Relaxed structures from a DFT study of these cases, among others:
- the reaction HCl(g) → HCl(surface, split or whole) on initially bare α-quartz SiO2(0001), closed by siloxane bridges, after adsorbing 0.7 HCl per nm²
- the reaction HCl(g) → HCl(surface, split or whole) on initially bare α-quartz SiO2(0001), closed by siloxane bridges, after adsorbing 1.4 HCl per nm²
- the removal of one surface atom as H2O(g) on initially bare α-quartz SiO2(0001), closed by siloxane bridges, after adsorbing 1.4 HCl per nm²
- the reaction HCl(g) → HCl(surface, split or whole) on initially bare α-quartz SiO2(0001), closed by siloxane bridges, after adsorbing 2.8 HCl per nm²
- the removal of one surface atom as H2O(g) on initially bare α-quartz SiO2(0001), closed by siloxane bridges, after adsorbing 2.8 HCl per nm²
- the reaction HCl(g) → HCl(surface, split or whole) on initially bare α-quartz SiO2(0001), closed by siloxane bridges, after adsorbing 3.5 HCl per nm²
- the removal of one surface atom as H2O(g) on initially bare α-quartz SiO2(0001), closed by siloxane bridges, after adsorbing 3.5 HCl per nm²
- the reaction HCl(g) → HCl(surface, split or whole) on initially bare α-quartz SiO2(0001), closed by siloxane bridges, after adsorbing 4.9 HCl per nm²

They can include metastable forms and reference structures, such as a clean host or a free molecule. Learned potentials proposed many of the starting structures, and made any amorphous part.

The surface at one coverage (ClH15O77Si35), relaxed in r2SCAN+rVV10 with the first 56 atoms held:
128
Lattice="12.8783 0 0 -6.4392 11.153 0 0 0 27" pbc="T T F"
O 4.898 0.035 2
H 0.004 0.703 2.009
O 0.299 1.628 2
H 8.283 2.296 2.009
O 8.578 3.221 2
H 3.683 3.89 2.009
O 3.978 4.815 2
H -0.916 5.483 2.009
O -0.621 6.408 2
H 7.363 7.076 2.009
O 7.658 8.001 2
H 2.764 8.669 2.009
O 3.058 9.595 2
H -1.836 10.263 2.009
H 6.634 0.006 2.192
H 2.035 1.599 2.192
H 10.314 3.192 2.192
H 5.714 4.786 2.192
H 1.115 6.379 2.192
H -3.484 7.972 2.192
H 4.794 9.565 2.192
O 7.541 0.274 2.441
O 2.942 1.867 2.441
O -1.658 3.46 2.441
O 6.621 5.053 2.441
O 2.022 6.647 2.441
O -2.578 8.24 2.441
O 5.701 9.833 2.441
Si 4.106 0.968 3.098
Si -0.493 2.562 3.098
Si 7.786 4.155 3.098
Si 3.187 5.748 3.098
Si -1.413 7.341 3.098
Si 6.866 8.935 3.098
Si 2.267 10.528 3.098
O 9.677 0.513 3.697
O 5.077 2.107 3.697
O 0.478 3.7 3.697
O 8.757 5.293 3.697
O 4.157 6.887 3.697
O -0.442 8.48 3.697
O -5.042 10.073 3.697
O -0.869 1.538 4.291
O 7.41 3.131 4.291
O 2.81 4.724 4.291
O -1.789 6.317 4.291
O 6.49 7.911 4.291
O 1.891 9.504 4.291
O -2.709 11.097 4.291
Si 10.744 0.739 4.89
Si 6.144 2.333 4.89
Si 1.545 3.926 4.89
Si -3.054 5.519 4.89
Si 5.225 7.113 4.89
Si 0.625 8.706 4.89
Si -3.974 10.299 4.89
O 6.618 0.891 5.44
O 1.002 7.237 5.433
O 4.715 10.434 5.429
O 1.992 2.508 5.525
O 10.2 4.057 5.454
O 5.605 5.652 5.451
O -3.593 8.844 5.453
O 10.149 1.558 6.141
O 5.538 3.155 6.139
O 0.906 4.752 6.113
O -3.621 6.362 6.145
O 4.61 7.947 6.129
O -4.624 11.149 6.103
O 0.089 9.522 6.162
Si -0.235 11.025 6.634
Si 1.826 1.468 6.74
Si 10.098 3.064 6.714
Si 5.521 4.662 6.714
Si 0.893 6.251 6.696
Si -3.652 7.867 6.726
Si 4.574 9.456 6.693
O -1.797 10.984 6.977
H 4.204 0.64 7.292
O 8.766 3.142 7.638
O 3.228 9.631 7.595
O 0.525 1.622 7.686
O -1.556 3.431 7.703
O 4.201 4.739 7.659
O 6.757 5.054 7.678
O -0.418 6.353 7.651
O 2.144 6.59 7.659
O 7.902 7.969 7.665
O -2.416 8.256 7.696
O 5.802 9.799 7.687
O 3.083 1.688 7.783
O 7.047 0.326 7.933
Si 3.163 9.443 9.22
Si 0.463 1.446 9.311
Si 8.68 2.967 9.259
Si -1.453 3.502 9.318
Si 4.152 4.62 9.287
Si 6.876 5.123 9.295
Si -0.478 6.23 9.278
Si 2.268 6.698 9.269
Si 7.831 7.835 9.29
Si -2.314 8.364 9.304
Si 5.909 9.886 9.3
Si 3.221 1.867 9.411
Si 7.54 0.282 9.456
O 3.285 7.884 9.62
O 8.664 1.415 9.663
O 4.227 3.07 9.722
O -0.459 4.686 9.732
O 7.901 6.281 9.714
O -5.932 11.042 9.706
O 7.364 3.685 9.822
O 2.81 5.292 9.84
O -1.799 6.931 9.839
O 6.471 8.479 9.845
O -1.298 9.506 9.791
O 1.78 10.012 9.783
O -0.878 2.105 9.872
O 9.954 3.695 9.934
O 5.416 5.395 9.918
O 0.815 6.963 9.907
O -3.783 8.615 9.927
O 4.438 10.179 9.892
O 1.743 2.183 9.962
O 3.744 0.519 10.08
O 6.339 0.537 10.503
Si -1.457 10.845 10.682
Cl -1.79 10.42 12.618

The surface at one coverage (Cl2H16O77Si35), relaxed in r2SCAN+rVV10 with the first 56 atoms held:
130
Lattice="12.8783 0 0 -6.4392 11.153 0 0 0 27" pbc="T T F"
O 4.898 0.035 2
H 0.004 0.703 2.009
O 0.299 1.628 2
H 8.283 2.296 2.009
O 8.578 3.221 2
H 3.683 3.89 2.009
O 3.978 4.815 2
H -0.916 5.483 2.009
O -0.621 6.408 2
H 7.363 7.076 2.009
O 7.658 8.001 2
H 2.764 8.669 2.009
O 3.058 9.595 2
H -1.836 10.263 2.009
H 6.634 0.006 2.192
H 2.035 1.599 2.192
H 10.314 3.192 2.192
H 5.714 4.786 2.192
H 1.115 6.379 2.192
H -3.484 7.972 2.192
H 4.794 9.565 2.192
O 7.541 0.274 2.441
O 2.942 1.867 2.441
O -1.658 3.46 2.441
O 6.621 5.053 2.441
O 2.022 6.647 2.441
O -2.578 8.24 2.441
O 5.701 9.833 2.441
Si 4.106 0.968 3.098
Si -0.493 2.562 3.098
Si 7.786 4.155 3.098
Si 3.187 5.748 3.098
Si -1.413 7.341 3.098
Si 6.866 8.935 3.098
Si 2.267 10.528 3.098
O 9.677 0.513 3.697
O 5.077 2.107 3.697
O 0.478 3.7 3.697
O 8.757 5.293 3.697
O 4.157 6.887 3.697
O -0.442 8.48 3.697
O -5.042 10.073 3.697
O -0.869 1.538 4.291
O 7.41 3.131 4.291
O 2.81 4.724 4.291
O -1.789 6.317 4.291
O 6.49 7.911 4.291
O 1.891 9.504 4.291
O -2.709 11.097 4.291
Si 10.744 0.739 4.89
Si 6.144 2.333 4.89
Si 1.545 3.926 4.89
Si -3.054 5.519 4.89
Si 5.225 7.113 4.89
Si 0.625 8.706 4.89
Si -3.974 10.299 4.89
O 6.591 0.882 5.441
O 5.616 5.648 5.426
O 1.086 7.248 5.414
O 4.689 10.426 5.432
O 1.967 2.489 5.506
O 10.19 4.059 5.458
O -3.562 8.87 5.511
O 5.512 3.155 6.132
O 0.965 4.738 6.143
O 9.184 6.373 6.111
O 4.606 7.931 6.137
O -4.659 11.139 6.089
O 10.177 1.571 6.153
O 0.07 9.508 6.168
Si 0.651 6.244 6.61
Si -0.261 11.016 6.635
Si 1.782 1.458 6.722
Si 10.111 3.08 6.729
Si 5.474 4.67 6.689
Si -3.7 7.851 6.742
Si 4.537 9.444 6.692
O -0.909 6.218 6.969
O -1.823 10.94 6.989
H 4.158 0.59 7.289
H -1.328 7.03 7.298
O 8.768 3.152 7.643
O 4.119 4.818 7.589
O 3.176 9.586 7.578
O 0.481 1.602 7.672
O -1.555 3.479 7.724
O 6.694 5.042 7.68
O 7.869 7.995 7.683
O 5.747 9.8 7.702
O 3.044 1.66 7.758
O -2.445 8.106 7.781
O 7.013 0.351 7.926
O 1.501 6.681 7.905
Si 4.048 4.661 9.216
Si 3.07 9.379 9.198
Si 0.403 1.453 9.299
Si 8.652 2.994 9.263
Si -1.475 3.569 9.334
Si 6.794 5.123 9.294
Si 7.784 7.838 9.308
Si 5.832 9.877 9.315
Si 7.51 0.304 9.449
Si 3.18 1.874 9.378
Si 1.986 6.666 9.428
Si -2.33 8.306 9.399
O 4.168 3.103 9.634
O 3.097 7.819 9.594
O 8.632 1.438 9.67
O 7.826 6.28 9.714
O -6.041 11.057 9.73
O 7.319 3.695 9.819
O -0.486 4.726 9.84
O 2.671 5.247 9.773
O -1.336 9.502 9.788
O 1.714 10.015 9.756
O -0.917 2.148 9.86
O 1.702 2.169 9.939
O 9.919 3.741 9.94
O 5.318 5.409 9.88
O 6.431 8.487 9.864
O 4.347 10.088 9.899
O -1.818 6.935 10.046
O -3.818 8.595 9.951
O 3.723 0.541 10.068
O 6.306 0.546 10.498
O 0.779 6.913 10.469
Si -0.599 6.104 10.673
Si -1.489 10.854 10.668
Cl -0.928 5.761 12.629
Cl -1.829 10.411 12.601

The surface at one coverage (Cl4H18O77Si35), relaxed in r2SCAN+rVV10 with the first 56 atoms held:
134
Lattice="12.8783 0 0 -6.4392 11.153 0 0 0 27" pbc="T T F"
O 4.898 0.035 2
H 0.004 0.703 2.009
O 0.299 1.628 2
H 8.283 2.296 2.009
O 8.578 3.221 2
H 3.683 3.89 2.009
O 3.978 4.815 2
H -0.916 5.483 2.009
O -0.621 6.408 2
H 7.363 7.076 2.009
O 7.658 8.001 2
H 2.764 8.669 2.009
O 3.058 9.595 2
H -1.836 10.263 2.009
H 6.634 0.006 2.192
H 2.035 1.599 2.192
H 10.314 3.192 2.192
H 5.714 4.786 2.192
H 1.115 6.379 2.192
H -3.484 7.972 2.192
H 4.794 9.565 2.192
O 7.541 0.274 2.441
O 2.942 1.867 2.441
O -1.658 3.46 2.441
O 6.621 5.053 2.441
O 2.022 6.647 2.441
O -2.578 8.24 2.441
O 5.701 9.833 2.441
Si 4.106 0.968 3.098
Si -0.493 2.562 3.098
Si 7.786 4.155 3.098
Si 3.187 5.748 3.098
Si -1.413 7.341 3.098
Si 6.866 8.935 3.098
Si 2.267 10.528 3.098
O 9.677 0.513 3.697
O 5.077 2.107 3.697
O 0.478 3.7 3.697
O 8.757 5.293 3.697
O 4.157 6.887 3.697
O -0.442 8.48 3.697
O -5.042 10.073 3.697
O -0.869 1.538 4.291
O 7.41 3.131 4.291
O 2.81 4.724 4.291
O -1.789 6.317 4.291
O 6.49 7.911 4.291
O 1.891 9.504 4.291
O -2.709 11.097 4.291
Si 10.744 0.739 4.89
Si 6.144 2.333 4.89
Si 1.545 3.926 4.89
Si -3.054 5.519 4.89
Si 5.225 7.113 4.89
Si 0.625 8.706 4.89
Si -3.974 10.299 4.89
O 10.209 4.046 5.413
O 5.697 5.661 5.415
O -3.551 8.838 5.429
O 6.515 0.885 5.506
O 1.88 2.466 5.452
O 1.074 7.289 5.517
O 4.768 10.453 5.465
O 10.083 1.549 6.12
O 0.928 4.787 6.119
O 9.222 6.32 6.15
O 4.615 7.898 6.148
O -0.074 9.529 6.088
O 5.651 3.177 6.176
O -4.517 11.137 6.165
Si -3.93 7.839 6.64
Si 1.947 1.497 6.746
Si 10.064 3.063 6.671
Si 5.374 4.684 6.651
Si 0.907 6.268 6.743
Si 4.397 9.417 6.662
Si -0.113 11.001 6.723
O 3.84 4.577 7.139
O 7.404 7.96 7.098
O 2.853 9.407 7.096
H 2.374 10.229 7.293
H 3.308 5.349 7.415
H 6.973 7.135 7.354
H 3.487 2.876 7.455
O 3.264 1.933 7.566
O 8.713 3.202 7.576
O -1.577 3.4 7.647
O -0.426 6.46 7.649
O -1.426 11.114 7.655
O 7.586 0.067 7.751
O 0.691 1.598 7.771
O 2.164 6.455 7.798
O 6.29 5.241 7.874
O -2.983 8.235 7.876
O 5.348 9.776 7.911
Si 8.637 3.025 9.2
Si -1.472 3.483 9.261
Si -0.544 6.254 9.271
Si -1.54 11.007 9.277
Si 7.705 0.246 9.375
Si 0.472 1.383 9.361
Si 2.241 6.663 9.425
Si -2.622 8.262 9.435
Si 6.627 5.101 9.454
Si 5.747 9.816 9.461
O 8.697 1.474 9.64
O -0.481 4.687 9.648
O 7.257 3.647 9.727
O -1.562 9.446 9.684
O -6.031 10.965 9.713
O -0.921 2.074 9.793
O 7.716 6.231 9.823
O -1.908 6.869 9.829
O 3.232 7.856 9.837
O 3.605 0.528 9.916
O 6.219 0.538 9.923
O 9.924 3.747 9.857
O 0.744 6.97 9.943
O 2.76 5.266 10.03
O 6.339 8.409 9.963
O 1.825 10.062 10.048
O 1.6 2.111 10.252
O 5.333 5.298 10.375
O -3.918 8.466 10.369
O 4.431 10.128 10.356
Si 7.595 7.649 10.602
Si 3.1 9.271 10.624
O 4.016 3.049 10.666
Si 3.062 1.751 10.8
Si 3.962 4.641 10.901
Cl 7.296 7.366 12.577
Cl 2.85 8.938 12.596
Cl 2.97 1.19 12.74
Cl 3.717 5.083 12.851

The surface at one coverage (Cl4H18O77Si35), relaxed in r2SCAN+rVV10 with the first 56 atoms held:
134
Lattice="12.8783 0 0 -6.4392 11.153 0 0 0 27" pbc="T T F"
O 4.898 0.035 2
H 0.004 0.703 2.009
O 0.299 1.628 2
H 8.283 2.296 2.009
O 8.578 3.221 2
H 3.683 3.89 2.009
O 3.978 4.815 2
H -0.916 5.483 2.009
O -0.621 6.408 2
H 7.363 7.076 2.009
O 7.658 8.001 2
H 2.764 8.669 2.009
O 3.058 9.595 2
H -1.836 10.263 2.009
H 6.634 0.006 2.192
H 2.035 1.599 2.192
H 10.314 3.192 2.192
H 5.714 4.786 2.192
H 1.115 6.379 2.192
H -3.484 7.972 2.192
H 4.794 9.565 2.192
O 7.541 0.274 2.441
O 2.942 1.867 2.441
O -1.658 3.46 2.441
O 6.621 5.053 2.441
O 2.022 6.647 2.441
O -2.578 8.24 2.441
O 5.701 9.833 2.441
Si 4.106 0.968 3.098
Si -0.493 2.562 3.098
Si 7.786 4.155 3.098
Si 3.187 5.748 3.098
Si -1.413 7.341 3.098
Si 6.866 8.935 3.098
Si 2.267 10.528 3.098
O 9.677 0.513 3.697
O 5.077 2.107 3.697
O 0.478 3.7 3.697
O 8.757 5.293 3.697
O 4.157 6.887 3.697
O -0.442 8.48 3.697
O -5.042 10.073 3.697
O -0.869 1.538 4.291
O 7.41 3.131 4.291
O 2.81 4.724 4.291
O -1.789 6.317 4.291
O 6.49 7.911 4.291
O 1.891 9.504 4.291
O -2.709 11.097 4.291
Si 10.744 0.739 4.89
Si 6.144 2.333 4.89
Si 1.545 3.926 4.89
Si -3.054 5.519 4.89
Si 5.225 7.113 4.89
Si 0.625 8.706 4.89
Si -3.974 10.299 4.89
O 5.659 5.648 5.419
O -3.599 8.833 5.437
O 4.748 10.438 5.414
O 6.641 0.907 5.468
O 2.012 2.49 5.454
O 10.237 4.081 5.509
O 1.02 7.271 5.526
O 10.073 1.558 6.118
O 0.866 4.756 6.11
O -3.656 6.358 6.139
O -0.087 9.536 6.07
O -4.59 11.121 6.127
O 5.541 3.13 6.151
O 4.631 7.931 6.152
Si 5.207 4.642 6.608
Si 4.343 9.45 6.631
Si -0.213 11.027 6.641
Si 1.69 1.474 6.668
Si 10.016 3.049 6.722
Si 0.848 6.24 6.743
Si -3.746 7.868 6.711
O 3.644 4.591 6.959
O 2.785 9.441 7.043
O 4.746 0.037 7.226
H 4.277 0.879 7.319
O 0.212 1.561 7.267
H -0.294 2.384 7.35
H 3.22 5.388 7.319
H 2.313 10.243 7.308
O 8.651 3.217 7.588
O 7.757 7.966 7.589
O -0.484 6.345 7.664
O -2.557 8.282 7.731
O 7.322 0.033 7.844
O 2.803 1.744 7.839
O -1.648 3.268 7.803
O 2.09 6.486 7.798
O 6.029 5.115 7.907
O 5.244 9.946 7.872
Si 8.519 3.03 9.213
Si 7.593 7.804 9.21
Si -0.606 6.225 9.292
Si -2.514 8.34 9.345
Si 7.515 0.258 9.436
Si 2.934 1.894 9.445
Si -1.586 3.462 9.433
Si 6.483 5.085 9.439
Si 2.169 6.697 9.418
Si 5.608 9.925 9.428
O 8.565 1.467 9.607
O 7.572 6.252 9.646
O -0.586 4.676 9.742
O 6.241 8.476 9.745
O 3.967 3.084 9.795
O 7.157 3.656 9.756
O -1.948 6.903 9.829
O 3.137 7.913 9.806
O -6.183 11.059 9.796
O 9.782 3.768 9.904
O 0.669 6.979 9.94
O -4.011 8.518 9.916
O -1.531 9.485 9.889
O 3.482 0.519 10.073
O 6.117 0.63 10.143
O 1.501 2.214 10.106
O 2.67 5.327 10.078
O 1.681 10.084 10.105
O -1.095 2.128 10.164
O 4.308 10.164 10.362
O 5.252 5.274 10.463
Si 0.238 1.321 10.566
Si 2.979 9.298 10.633
Si -1.625 10.937 10.584
Si 3.882 4.45 10.657
Cl 0.285 1.033 12.562
Cl 3.572 4.041 12.607
Cl 2.771 8.913 12.602
Cl -1.676 10.754 12.592

The surface at one coverage (Cl4H18O77Si35), relaxed in r2SCAN+rVV10 with the first 56 atoms held:
134
Lattice="12.8783 0 0 -6.4392 11.153 0 0 0 27" pbc="T T F"
O 4.898 0.035 2
H 0.004 0.703 2.009
O 0.299 1.628 2
H 8.283 2.296 2.009
O 8.578 3.221 2
H 3.683 3.89 2.009
O 3.978 4.815 2
H -0.916 5.483 2.009
O -0.621 6.408 2
H 7.363 7.076 2.009
O 7.658 8.001 2
H 2.764 8.669 2.009
O 3.058 9.595 2
H -1.836 10.263 2.009
H 6.634 0.006 2.192
H 2.035 1.599 2.192
H 10.314 3.192 2.192
H 5.714 4.786 2.192
H 1.115 6.379 2.192
H -3.484 7.972 2.192
H 4.794 9.565 2.192
O 7.541 0.274 2.441
O 2.942 1.867 2.441
O -1.658 3.46 2.441
O 6.621 5.053 2.441
O 2.022 6.647 2.441
O -2.578 8.24 2.441
O 5.701 9.833 2.441
Si 4.106 0.968 3.098
Si -0.493 2.562 3.098
Si 7.786 4.155 3.098
Si 3.187 5.748 3.098
Si -1.413 7.341 3.098
Si 6.866 8.935 3.098
Si 2.267 10.528 3.098
O 9.677 0.513 3.697
O 5.077 2.107 3.697
O 0.478 3.7 3.697
O 8.757 5.293 3.697
O 4.157 6.887 3.697
O -0.442 8.48 3.697
O -5.042 10.073 3.697
O -0.869 1.538 4.291
O 7.41 3.131 4.291
O 2.81 4.724 4.291
O -1.789 6.317 4.291
O 6.49 7.911 4.291
O 1.891 9.504 4.291
O -2.709 11.097 4.291
Si 10.744 0.739 4.89
Si 6.144 2.333 4.89
Si 1.545 3.926 4.89
Si -3.054 5.519 4.89
Si 5.225 7.113 4.89
Si 0.625 8.706 4.89
Si -3.974 10.299 4.89
O 10.261 4.062 5.426
O -3.605 8.833 5.436
O 4.746 10.43 5.413
O 6.633 0.904 5.455
O 1.957 2.494 5.511
O 5.7 5.679 5.476
O 1.02 7.269 5.519
O 10.133 1.545 6.148
O 5.436 3.131 6.092
O 0.915 4.77 6.12
O -3.655 6.348 6.15
O 4.593 7.917 6.136
O -0.05 9.541 6.088
O -4.594 11.141 6.131
Si 9.81 3.058 6.617
Si 5.315 4.634 6.65
Si 4.29 9.433 6.605
Si 1.773 1.477 6.742
Si 0.854 6.25 6.748
Si -3.737 7.865 6.71
Si -0.156 11.038 6.656
O 8.245 3.048 6.984
O 2.73 9.427 6.989
O 3.834 4.734 7.238
O 4.819 0.014 7.282
H 7.791 3.842 7.302
H 2.283 10.227 7.307
H 4.339 0.853 7.366
H 3.357 5.571 7.37
O 0.408 1.622 7.612
O 7.763 7.971 7.583
O -0.488 6.341 7.651
O -2.548 8.296 7.719
O 7.412 0.098 7.83
O 2.986 1.75 7.818
O 6.419 4.82 7.842
O 2.082 6.52 7.815
O 10.662 3.521 7.902
O 5.158 9.88 7.882
Si 0.248 1.421 9.231
Si 7.628 7.806 9.207
Si -0.65 6.179 9.271
Si -2.497 8.348 9.334
Si 7.569 0.287 9.428
Si 3.03 1.893 9.449
Si -1.796 3.477 9.445
Si 6.632 5.034 9.435
Si 2.132 6.666 9.445
Si 5.587 9.857 9.421
O 7.672 6.245 9.615
O -6.187 11.014 9.631
O 8.593 1.491 9.745
O -0.696 4.63 9.695
O -1.122 2.051 9.764
O -1.98 6.892 9.805
O 6.256 8.429 9.751
O 1.513 2.149 9.936
O 4.024 3.073 9.887
O 3.102 7.867 9.878
O -3.994 8.554 9.903
O -1.493 9.468 9.889
O 0.624 6.905 9.957
O 1.709 10.071 10.042
O 3.536 0.513 10.095
O 6.154 0.63 10.119
O 7.218 3.695 10.087
O 2.636 5.284 10.085
O 5.238 5.386 10.158
O 9.826 3.687 10.433
O 4.332 10.097 10.409
Si 8.468 2.844 10.628
Si 3.951 4.522 10.595
Si -1.568 10.921 10.583
Si 2.965 9.281 10.656
Cl 8.184 2.394 12.574
Cl 3.903 4.3 12.6
Cl 2.677 8.98 12.628
Cl -1.572 10.735 12.592

The surface at one coverage (Cl5H19O77Si35), relaxed in r2SCAN+rVV10 with the first 56 atoms held:
136
Lattice="12.8783 0 0 -6.4392 11.153 0 0 0 27" pbc="T T F"
O 4.898 0.035 2
H 0.004 0.703 2.009
O 0.299 1.628 2
H 8.283 2.296 2.009
O 8.578 3.221 2
H 3.683 3.89 2.009
O 3.978 4.815 2
H -0.916 5.483 2.009
O -0.621 6.408 2
H 7.363 7.076 2.009
O 7.658 8.001 2
H 2.764 8.669 2.009
O 3.058 9.595 2
H -1.836 10.263 2.009
H 6.634 0.006 2.192
H 2.035 1.599 2.192
H 10.314 3.192 2.192
H 5.714 4.786 2.192
H 1.115 6.379 2.192
H -3.484 7.972 2.192
H 4.794 9.565 2.192
O 7.541 0.274 2.441
O 2.942 1.867 2.441
O -1.658 3.46 2.441
O 6.621 5.053 2.441
O 2.022 6.647 2.441
O -2.578 8.24 2.441
O 5.701 9.833 2.441
Si 4.106 0.968 3.098
Si -0.493 2.562 3.098
Si 7.786 4.155 3.098
Si 3.187 5.748 3.098
Si -1.413 7.341 3.098
Si 6.866 8.935 3.098
Si 2.267 10.528 3.098
O 9.677 0.513 3.697
O 5.077 2.107 3.697
O 0.478 3.7 3.697
O 8.757 5.293 3.697
O 4.157 6.887 3.697
O -0.442 8.48 3.697
O -5.042 10.073 3.697
O -0.869 1.538 4.291
O 7.41 3.131 4.291
O 2.81 4.724 4.291
O -1.789 6.317 4.291
O 6.49 7.911 4.291
O 1.891 9.504 4.291
O -2.709 11.097 4.291
Si 10.744 0.739 4.89
Si 6.144 2.333 4.89
Si 1.545 3.926 4.89
Si -3.054 5.519 4.89
Si 5.225 7.113 4.89
Si 0.625 8.706 4.89
Si -3.974 10.299 4.89
O -3.482 8.854 5.392
O 4.732 10.453 5.447
O 6.622 0.916 5.485
O 2.066 2.527 5.543
O 5.704 5.692 5.462
O 1.124 7.284 5.463
O 10.374 4.147 5.573
O 10.062 1.618 6.091
O 5.459 3.198 6.104
O 0.856 4.748 6.088
O 9.097 6.342 6.07
O 4.504 7.927 6.087
O -0.066 9.528 6.088
O -4.613 11.111 6.115
Si -3.789 7.852 6.609
Si 1.803 1.451 6.731
Si 5.424 4.708 6.713
Si 0.808 6.247 6.659
Si 4.434 9.43 6.654
Si -0.131 11.025 6.678
Si 10.099 3.094 6.786
O 4.854 0.093 7.312
O 0.33 1.632 7.339
O -0.671 6.46 7.256
O 7.641 8.11 7.256
O 2.991 9.651 7.343
O 8.728 3.527 7.524
O 4.04 5.086 7.463
O -2.64 8.094 7.709
O 5.606 9.687 7.727
O 7.409 0.094 7.836
O 6.576 4.956 7.801
O 1.872 6.472 7.84
O 2.88 1.582 7.937
O -1.676 3.091 7.978
Si -1.373 7.362 8.384
Si 6.863 8.933 8.395
Si 2.223 10.498 8.495
Si 4.135 0.785 8.584
Si -0.421 2.288 8.601
Si 7.856 4.391 8.581
Si 3.179 5.9 8.583
O -0.381 8.496 8.953
O 9.667 0.451 9.109
O -5.072 10.054 9.073
O 3.921 7.18 9.242
O 5.148 1.846 9.278
O 0.548 3.365 9.324
O 8.592 5.664 9.258
O -1.858 6.44 9.625
O 6.349 7.923 9.551
O -2.68 10.756 9.641
O 12.073 1.106 9.659
O 7.336 3.37 9.726
O 2.762 4.811 9.716
O 1.8 9.555 9.737
Si -3.885 9.799 10.147
Si 10.865 0.152 10.156
Si -3.366 6.583 10.229
Si 4.872 8.079 10.214
O -3.642 8.198 10.24
Si 0.614 8.591 10.227
Si 6.302 2.292 10.311
Si 1.762 3.703 10.323
O 4.642 9.705 10.272
O 1.31 7.203 10.649
O 2.507 2.325 10.707
O 7.06 0.972 10.826
H 0.877 6.581 11.246
H 7.897 1.047 11.3
H 3.243 2.377 11.33
O 9.365 5.989 11.719
O 4.792 7.557 11.735
Cl -0.437 9.292 11.825
Cl 5.364 3.225 11.902
H 4.448 6.676 11.892
Cl 10.297 0.804 12.009
Cl -4.443 10.387 12.008
Cl 0.946 4.466 12.06
H -3.316 6.567 12.458

The surface at one coverage (Cl5H19O77Si35), relaxed in r2SCAN+rVV10 with the first 56 atoms held:
136
Lattice="12.8783 0 0 -6.4392 11.153 0 0 0 27" pbc="T T F"
O 4.898 0.035 2
H 0.004 0.703 2.009
O 0.299 1.628 2
H 8.283 2.296 2.009
O 8.578 3.221 2
H 3.683 3.89 2.009
O 3.978 4.815 2
H -0.916 5.483 2.009
O -0.621 6.408 2
H 7.363 7.076 2.009
O 7.658 8.001 2
H 2.764 8.669 2.009
O 3.058 9.595 2
H -1.836 10.263 2.009
H 6.634 0.006 2.192
H 2.035 1.599 2.192
H 10.314 3.192 2.192
H 5.714 4.786 2.192
H 1.115 6.379 2.192
H -3.484 7.972 2.192
H 4.794 9.565 2.192
O 7.541 0.274 2.441
O 2.942 1.867 2.441
O -1.658 3.46 2.441
O 6.621 5.053 2.441
O 2.022 6.647 2.441
O -2.578 8.24 2.441
O 5.701 9.833 2.441
Si 4.106 0.968 3.098
Si -0.493 2.562 3.098
Si 7.786 4.155 3.098
Si 3.187 5.748 3.098
Si -1.413 7.341 3.098
Si 6.866 8.935 3.098
Si 2.267 10.528 3.098
O 9.677 0.513 3.697
O 5.077 2.107 3.697
O 0.478 3.7 3.697
O 8.757 5.293 3.697
O 4.157 6.887 3.697
O -0.442 8.48 3.697
O -5.042 10.073 3.697
O -0.869 1.538 4.291
O 7.41 3.131 4.291
O 2.81 4.724 4.291
O -1.789 6.317 4.291
O 6.49 7.911 4.291
O 1.891 9.504 4.291
O -2.709 11.097 4.291
Si 10.744 0.739 4.89
Si 6.144 2.333 4.89
Si 1.545 3.926 4.89
Si -3.054 5.519 4.89
Si 5.225 7.113 4.89
Si 0.625 8.706 4.89
Si -3.974 10.299 4.89
O 1.121 7.279 5.449
O -3.477 8.854 5.388
O 4.73 10.453 5.448
O 6.619 0.913 5.48
O 2.064 2.526 5.543
O 5.705 5.694 5.464
O 10.369 4.151 5.587
O 10.072 1.621 6.098
O 5.457 3.2 6.101
O 0.858 4.747 6.09
O 9.093 6.343 6.066
O 4.501 7.928 6.086
O -0.061 9.523 6.091
O -4.617 11.108 6.113
Si -3.788 7.852 6.603
Si 1.802 1.448 6.73
Si 5.431 4.708 6.715
Si 0.809 6.25 6.653
Si 4.425 9.431 6.654
Si -0.14 11.022 6.671
Si 10.11 3.094 6.803
O 7.638 8.115 7.24
O 4.832 0.068 7.281
O 0.326 1.621 7.334
O -0.667 6.463 7.258
O 2.985 9.659 7.345
O 4.053 5.097 7.474
O 8.746 3.515 7.564
O -2.645 8.09 7.71
O 5.596 9.685 7.734
O 7.396 0.101 7.831
O 6.592 4.95 7.793
O 1.883 6.494 7.82
O 2.873 1.573 7.939
O -1.652 3.096 7.988
Si -1.371 7.367 8.383
Si 6.871 8.944 8.378
Si 2.21 10.51 8.492
Si 4.14 0.774 8.564
Si -0.403 2.277 8.607
Si 7.858 4.389 8.602
Si 3.178 5.918 8.577
O -0.385 8.506 8.95
O 9.658 0.46 9.108
O -5.064 10.06 9.057
O 5.178 1.824 9.213
O 3.921 7.213 9.222
O 0.596 3.308 9.348
O 8.589 5.678 9.262
O 6.364 7.932 9.544
O -1.855 6.447 9.628
O -2.673 10.755 9.633
O 12.074 1.09 9.657
O 2.746 4.857 9.717
O 1.785 9.581 9.741
O 7.32 3.409 9.771
Si -3.882 9.808 10.141
Si 10.854 0.157 10.155
Si -3.363 6.592 10.229
Si 4.883 8.09 10.181
O -3.643 8.207 10.241
Si 0.607 8.604 10.227
Si 6.247 2.329 10.314
Si 1.791 3.721 10.347
O 4.622 9.702 10.277
O 1.322 7.226 10.635
O 2.642 2.435 10.795
O 7.027 1.034 10.878
H 3.518 2.622 11.182
H 0.92 6.584 11.234
H 7.908 1.123 11.255
O 5.29 3.048 11.438
O 9.361 5.997 11.72
Cl -0.45 9.293 11.825
Cl 10.3 0.803 12.011
H 5.662 3.726 12.005
Cl 0.875 4.5 12.03
Cl -4.469 10.407 11.987
Cl 4.829 7.326 12.053
H -3.23 6.546 12.451
